We ran DFT-r2SCAN on Mo substituting for Ge (Mo_Ge) in MgAgAs-type TiPtGe (12.5% Mo) and found that its lattice parameter a is 5.979 Å, its ⟨d⟩ from the doped site to its 4 NNs is 2.572 Å and its relative change in volume per atom is 1.615 %.

We ran DFT-r2SCAN on substitutional Zn on the B site in magnesium boron nitride (P4/mmm) (substituted fraction x = 1/8) and found that its lattice parameter a is 3.080 Å, its lattice constant c is 7.958 Å, its ⟨d⟩ from the doped site to its 2 NNs is 1.773 Å and its relative change in volume per atom is 1.160 %.

We ran DFT-r2SCAN on MnOF2 (P2_1/c) and found that its lattice parameter a is 7.486 Å, its cell length b is 4.841 Å, its lattice constant c is 5.766 Å, its mass per unit volume is 3.541 g/cm3, its average nearest-neighbor distance ⟨d_NN⟩ is 1.820 Å and its lattice angle β of the conventional cell is 102.1 deg.

When Ba6Al2Sb4SO17 (C2/m) is calculated with DFT-r2SCAN, the lattice parameter a is 10.16 Å, the cell length b is 5.774 Å and the lattice constant c is 14.36 Å.

When Ge3Si2 (Imm2) is calculated with DFT-r2SCAN, the lattice parameter a is 3.941 Å, the cell length b is 3.943 Å and the lattice constant c is 27.83 Å.

When TiPd9Al2 (P4/mmm) is calculated with DFT-r2SCAN, the lattice parameter a is 3.889 Å and the lattice constant c is 11.58 Å.

When Nb substituting for Ta (Nb_Ta) in copper(II) tantalate (Imm2) (1 in 8) is calculated with DFT-HSE06, the lattice parameter a is 5.612 Å, the cell length b is 7.501 Å, the lattice constant c is 5.186 Å, the ⟨d⟩ from the doped site to its 6 NNs is 1.998 Å and the relative change in volume per atom is 0.387 %.

We ran DFT-r2SCAN on Zn substituting for In (Zn_In) (site 2 of 4) in In7P5As2 (I-4m2) (1 in 14) and found that its lattice parameter a is 4.174 Å, its lattice constant c is 41.87 Å, its ⟨d⟩ from the doped site to its 4 NNs is 2.444 Å and its relative change in volume per atom is -1.754 %.

We ran DFT-PBEsol on an atomically thin sheet of WV3Se8 and found that its lattice parameter a is 3.266 Å, its cell length b is 11.35 Å and its thickness between the outermost atoms is 3.293 Å.

When Sb substituting for In (Sb_In) in CsCl-type RhIn (Pm-3m) (1 in 16) is calculated with DFT-r2SCAN, the lattice parameter a is 3.208 Å, the ⟨d⟩ from the doped site to its 8 NNs is 2.705 Å and the relative change in volume per atom is 0.344 %.

We ran DFT-r2SCAN on Nb substituting for Mg (Nb_Mg) in wurtzite magnesium telluride (1 in 24) and found that its lattice parameter a is 4.588 Å, its lattice constant c is 7.432 Å, its ⟨d⟩ from the doped site to its 4 NNs is 2.833 Å and its relative change in volume per atom is 0.166 %.

We ran DFT-r2SCAN on Li substituting for Au (Li_Au) in Hf3Ir2Au3 (P-62m) (1 in 9) and found that its lattice parameter a is 7.287 Å, its lattice constant c is 3.163 Å, its ⟨d⟩ from the doped site to its 12 NNs is 3.040 Å and its relative change in volume per atom is -0.029 %.